Computed values

Crystal & System & Method & Remark & Energy of the Γ valley above the CBM (undoped) [eV] & Conduction valley shift (E$_{Γ}$ − E$_{c}$)_doped − (E$_{Γ}$ − E$_{c}$)_undoped [eV] & Δ-valley energy at 0.81 Γ–X relative to the CBM (undoped) [eV] & Doped-minus-undoped energy of the conduction valley at fraction 0.81 along Γ–X, each referenced to its own band edge [eV] \\
\hline
Ge (Fd-3m) with Zn on 3.12% of the Ge sites (1.4×10²¹ cm⁻³) & periodic array of neutral dopants, at the undoped r2SCAN lattice, no spin-orbit coupling, conduction band edge taken at L & r²SCAN & not checked against measurements & -0.061 & 0.038 & 0.346 & -0.025 \\
bulk Ge (Fd-3m) containing O_Ge defects at a site fraction of 0.781% (3.4×10²⁰ cm⁻³) & periodic array of neutral dopants, at the undoped r2SCAN lattice, site symmetry mm2, no spin-orbit coupling, conduction band edge taken at L & r²SCAN & not checked against measurements; another form is close in energy, and other methods may prefer it; its carriers are neither clearly free nor bound & -0.061 & 0.004 & 0.345 & 0.027 \\